Calculated properties

crystal & space group & system & lab value & theory & remark & result \\
\hline
HfTaSeTe3 & Pm & -1% biaxial strain in the (001) plane & - & N12 & - & DOS near E_F (about ±0.2 eV) 0.470 states/eV per atom \\
Ni2CoSi & F-43m & - & - & DFT (LDA) & - & DOS near E_F (about ±0.2 eV) 1.058 states/eV per atom; mean carrier speed at the Fermi energy 1.924 10⁵ m/s \\
TiSe3 & Cmcm & -1.2% (010) biaxial strain & - & rev-vdW-DF2 & - & DOS near E_F (about ±0.2 eV) 0.262 states/eV per atom; E_strain 2.662 meV atom⁻¹; avg. in-plane stress (+ = tension) -1.540 GPa \\
Fe5Si & P4/mmm & - & - & DFT-PBEsol & doubtful: it relaxed to a cell whose proportions differ from the given one's by over 8% & DOS near E_F (about ±0.2 eV) 1.042 states/eV per atom; spin polarisation near the Fermi level 41.51 %; shear modulus (VRH average) 104.4 GPa; VRH Young's modulus 269.4 GPa; elastic stiffness coefficient c11 284.0 GPa; elastic stiffness coefficient c12 166.5 GPa \\
Ru4CuGa5 & P4/mmm & - & - & DFT-r2SCAN & - & DOS near E_F (about ±0.2 eV) 0.575 states/eV per atom \\
1T-PtSe2 & P-3m1 & under uniaxial strain of -1% in the [11-20] direction & - & r²SCAN+D3(BJ) & - & DOS near E_F (about ±0.2 eV) 0.134 states/eV per atom; E_strain 0.774 meV atom⁻¹; uniaxial stress σ (positive in tension) -1.255 GPa \\
TaPt3 & Pm-3m & - & - & LAK & - & DOS near E_F (about ±0.2 eV) 1.168 states/eV per atom; mean carrier speed at the Fermi energy 2.671 10⁵ m/s \\
Y3Co2In4 & P-6 & - & - & r²SCAN+rVV10 & - & DOS near E_F (about ±0.2 eV) 0.764 states/eV per atom \\
Mn3Ir & Pm-3m & - & ordered moment = 2.6 μB (L12 (AuCu3 type), for Mn) & r²SCAN+SOC & - & DOS near E_F (about ±0.2 eV) 0.885 states/eV per atom; maximum local spin moment 3.955 Bohr magnetons; maximum magnitude of the site-projected orbital moment 0.029 Bohr magnetons \\
NiAg2Cu4 & R3m & - & - & optPBE-vdW & - & DOS near E_F (about ±0.2 eV) 0.434 states/eV per atom \\
La4Ru4AlGa & C2 & - & - & DFT (LDA) & - & DOS near E_F (about ±0.2 eV) 0.522 states/eV per atom \\
Nb2Co3Cu & R-3m & - & - & DFT (LDA) & - & DOS near E_F (about ±0.2 eV) 1.396 states/eV per atom \\